DFT results

## Li₂VCl₄ (#65)
HSE results
calculated Eg: 4.47 eV